formula  space group  theory  remark  result
tetragonal ZnK2RbH5  I4/mcm  r2SCAN+SOC  -  magnitude of the valence-band spin splitting 0.00 meV; spin-splitting parameter α of the valence band 0.00 eV Å; energy separation of the spin-split conduction bands 0.00 meV; conduction-band spin-splitting coefficient α 0.00 eV Å
cubic Ga2Ni6Dy3  Im-3m  r²SCAN  -  shortest Ni–Ga distance 2.45 angstrom; shortest Dy–Ni distance 2.74 angstrom
monoclinic SnAgSbTe3  P2_1/m  r2SCAN+rVV10  -  electron effective mass me* at 18° from a 0.17 m₀; effective electron mass in the b direction 0.30 m₀; effective mass of electrons at an angle of 18° to the normal of the ab plane 0.64 m₀
Hf12TiN7  R-3  r²SCAN  -  atomic volume 15 A^3/atom
hexagonal GaZr4PN2  P-6m2  r²SCAN  -  colour parameter L* 78; a* 1; yellowness (b*) -2; chroma C* 2
orthorhombic ZnHo2BaO5  Pnma  r²SCAN  -  bulk modulus B 143 GPa
orthorhombic Ag2LaCa3  Pmc2_1  r²SCAN  -  electronic DOS at the Fermi energy 1.02 per eV per atom
tetragonal GaZn4Au3Ca2  P-4m2  r²SCAN  -  colour parameter L* 89; a* 0.00; yellowness (b*) 4; chroma C* 4
HfVIrAl  F-43m  r²SCAN  -  CBM effective mass 1.10 m₀
orthorhombic Zn2Na2Si2O7  Ama2  r²SCAN  -  electron effective mass for density of states calculations 0.46 m₀; conduction band effective density of states Nc at 300 K 7.7e+18 cm^-3; energy difference between the first and second conduction bands 0.74 eV; valence-band hole effective mass 4.9 m₀; hole DOS effective mass 7.7 m₀; valence band effective density of states Nv at 300 K 5.4e+20 cm^-3
wolframite-type MgWO4  P2/c  r2SCAN shifted to the HSE06 gap  -  photon energy at which the direct absorption coefficient reaches 1 μm⁻¹ 4.95 eV; calculated E_onset − Eg 0.08 eV; photon energy at which the direct absorption coefficient reaches 10 μm⁻¹ 5.17 eV; direct absorption coefficient at 589 nm 0.00 per μm; photovoltaic efficiency limit of a 0.5 μm film from direct optical transitions 0.0 %
hexagonal MnZr2Hf6  P-62m  r²SCAN  -  ⟨V_Bader⟩(Hf) 21.2 Å3; ⟨V_Bader⟩(Zr) 23.6 Å3; ⟨V_Bader⟩(Mn) 21.4 Å3
tetragonal In3CuP2S2  P-4m2  r²SCAN  -  occupied P 3p band center relative to the valence band maximum -3.32 eV; 3p orbital population per S atom (occupied states) 4.8; occupied S 3p band center relative to the valence band maximum -3.85 eV
triclinic Co5Fe  P-1  r²SCAN  -  ⟨q_Bader⟩(Fe) 0.21 e; ⟨q_Bader⟩(Co) -0.04 e
orthorhombic RhCuAgO4  Imma  r2SCAN+U  -  atomic volume 12 A^3/atom
tetragonal V7Si  I4/mmm  r²SCAN  -  shear modulus of elasticity 55.3 GPa; Young modulus 152 GPa; Poisson coefficient 0.37; volumetric mass density 6.09 g/cm³; bulk modulus B 198 GPa; elastic anisotropy index Aᵁ 0.08
monoclinic CaAg2Se2O6  C2/m  r²SCAN  elastically unstable  elastic stiffness constant C46 -3.7 GPa
tetragonal Sn3InRh4Ba2  P-4m2  r²SCAN  -  400–700 nm absorption cross section per volume of a sphere in water in the small-particle limit 26 μm²/μm³; 700–1350 nm absorption cross section per volume of a sphere in water in the small-particle limit 6.4 μm²/μm³
Y2IrPdSi4  Amm2  r²SCAN  -  unscreened Drude ħω_p 4.82 eV; minimum unscreened ħω_p over polarizations 2.71 eV; lowest plasmon excitation energy 17.53 eV; absorptance averaged over the solar spectrum in the opaque limit 43 %; luminous transmittance of a 10 nm thick film 30 %; width of the energy range where the principal components of Re ε differ in sign 0.00 eV
orthorhombic Rb2PtC4N4  Imma  r²SCAN  -  shear modulus of elasticity 6.0 GPa; Young modulus 16.3 GPa; Poisson coefficient 0.35; volumetric mass density 3.36 g/cm³; bulk modulus B 15.8 GPa; elastic anisotropy index Aᵁ 3.1
tetragonal ZnRhNi6  P4/mmm  r²SCAN  -  atomic volume 11 A^3/atom
orthorhombic PdIr5V2  Amm2  r²SCAN  -  imaginary part of the dielectric constant due to interband transitions at 0.5 eV 91; imaginary part of the dielectric constant due to interband transitions at 0.75 eV 58; imaginary part of the dielectric constant due to interband transitions at 1 eV 47; imaginary part of the dielectric constant due to interband transitions at 1.25 eV 47; imaginary part of the dielectric constant due to interband transitions at 1.5 eV 53; imaginary part of the dielectric constant due to interband transitions at 2 eV 54
Cs2HgTaBr6  Pmmn  r2SCAN+rVV10  -  Ta NQCC (absolute value) 1969 MHz; highest Ta NQR frequency 421 MHz
MnCl2F  C2/m  r2SCAN+U  -  hole mass along the b-axis 2.3 m₀; effective mass of holes at 2° to the c-axis 5.6 m₀